First-principles data

[PET-OMat-S (machine-learned potential)] CdSnBeSe3 (cadmium tin beryllium selenide) (P21/m): Debye temperature derived from elastic moduli = 178.5 K
[DFT-PBEsol] Ir2NiGe4 (iridium nickel germanide) (C2/m): Debye temperature derived from elastic moduli = 294.8 K